Computed values

| compound | space group | functional | spin moment of Mn [μB] | observed |
|---|---|---|---|---|
| rutile manganese(II) fluoride | - | AM05 | 4.14 | ordered moment = 5 μB (rutile, for Mn) |
| Pb2MnO4 | P-421c, tetragonal | revPBE+D3 | 2.35 | - |
| mullite-type BiMn2O5 | - | HSEsol | 3.23 | - |
| Cs2KMnF6 | Fm-3m, cubic | DFT-PBE | 3.17 | - |